Computed values

When tetragonal SrPt2O4 [I4_1/a, #88] is calculated with r²SCAN, the cell volume per atom is 13.4 Å³/atom.

When tetragonal Be2SnSiP4 [I-4, #82] is calculated with DD-r2SCANH with spin-orbit coupling, the lowest direct band-to-band transition energy minus band gap in DD-r2SCANH is 0.35 eV.

We ran r²SCAN on the (100) surface of NaDyW2O8 [I-4] and found that its surface energy is 1.01 J/m^2.

We ran r2SCAN+rVV10 on ZnAl2GeN4 [I-42m] and found that its heat of formation is -1.03 eV atom⁻¹.

We ran r²SCAN on the (331) facet of cubic V2TcRu [Fm-3m, #225] and found that its surface energy is 3.09 J/m^2.

We ran HSE on AgCd2InS4 [Pmn21] and found that its calculated smallest direct band-gap energy Eg,dir is 1.89 eV.

When LaIr3Ge2 [P6/mmm] is calculated with r²SCAN, the ρ is 13.46 g cm⁻³, the formation energy with respect to competing phases is 9 meV atom⁻¹, the cohesive energy is 6.23 eV atom⁻¹ and the DOS at EF is 0.22 per eV per atom.

When CdIn2Br4 [Pbam] is calculated with HSEsol, the heat of formation is -0.81 eV atom⁻¹.

We ran r²SCAN on tetragonal RbSn4O8 [I4/m, #87] (remark: the crystal is unstable) and found that its energy cost of O2 loss is 3.85 eV per molecule.

When the (111) facet of orthorhombic Ca2ZrO4 [Pbam, #55] is calculated with r2SCAN+rVV10, the E_vac − E_CBM (semilocal DFT) is 1.02 eV and the ionization energy (IE) calculated with a semilocal XC functional is 5.36 eV.

We ran r²SCAN on Co [P4132] and found that its net spin moment is 1.81 μ_B/atom. Experiment gives Co (phase not stated) a saturation moment per atom of 1.71 μB (ground state).

We ran HSE on orthorhombic Bi3TaO7 [C222_1, #20] and found that its smallest HSE06 direct gap between the first and second conduction bands near the band edge (up to 5 eV) is 0.11 eV.

We ran r2SCAN+U on CaMn2F6 [I4/mmm] and found that its net spin moment is 0.00 μ_B/atom.

When the dilute limit of Al doping in rhombohedral ScTiN2 [R-3m, #166] is calculated with r²SCAN, the Al solution energy E_sol is -1.21 eV, the solution energy of Al at the solubility limit is 1.02 eV and the Al impurity relaxation volume Ω_rel is -1.8 Å3.

When orthorhombic diantimony triselenide is calculated with r²SCAN, the ρ is 5.44 g cm⁻³, the formation energy with respect to competing phases is -54 meV atom⁻¹ and the cohesive energy is 2.82 eV atom⁻¹. As measured, it has a density of 5.81 g/cm³ (orthorhombic) and a cohesive energy of 2.82 eV per atom (heats of formation).

We ran r²SCAN on the (001) facet of monoclinic SnGeTe2 [Pm, #6] and found that its surface energy is 0.22 J/m^2.